Simulation summary

| formula | case | method | remark | NQCC C_Q for ¹⁷O [MHz] |
|---|---|---|---|---|
| amorphous InGaZnO4 of low density (5.53 g/cm³) | O atom (bonded to 3 In; 3.74 Å from the defect) at an O vacancy holding one H (charge -1; as H on metal; the missing O was bonded to 1 In, 1 Ga and 2 Zn; nearest metals Zn at 1.9 Å, Ga at 1.9 Å, In at 2.3 Å, Zn at 2.4 Å and Ga at 3.5 Å) | LAK on r2SCAN geometries | such values missed their lab check; a learned potential made the glass; it may ionize in a larger cell; metals trap two of the electrons, and in HSE06 such forms are almost never as stable as charge +1 | 4.73 |